First-principles data

Task: estimate the B3LYP-D4/C-PCM with 12 explicit outer waters result for [Cu(H$_{2}$O)$_{6}$]3+ in water (octahedral, triplet) (remark: a species often fell apart among outer waters).
Answer: mean bond length ⟨Cu–O$_{w}$⟩ 2.000 Å, count of donated hydrogen bonds to outer-sphere water 12 and number of hydrogen bonds accepted from outer-sphere water molecules 1